Computed values

Compound & Symmetry & Case & observed & Functional & Result \\
\hline
rhombohedral Li₂NbBiO₆ & R3 & - & - & DFT-PBE & atomic volume 12.3 A^3/atom \\
orthorhombic lead tin fluoride & C222₁ & ε_biax = +2% in the (010) plane, all other strains zero & - & DFT-r2SCAN & average distance from each atom to its closest neighbor 2.201 Å; distance from tin to the closest atom in its first coordination shell 2.102 Å; longest Sn–neighbour distance in the first coordination sphere 2.301 Å \\
TiF2Cl2 & Cmmm & +0.5% biaxial strain in the (010) plane & - & CHGNet 0.3.0+D3(BJ) (machine-learned potential) & strain energy per atom 0.426 meV/atom; mean in-plane normal stress in the tension-positive convention 0.591 GPa \\
wurtzite AlN & P63mc & +0.75% shear strain between [0001] and [1-100] & unstrained AlN (P63mc): static permittivity = 8.7 (ceramic, 298 K, at 1 kHz) & DFT-PBEsol & static dielectric constant ε_0 8.6 \\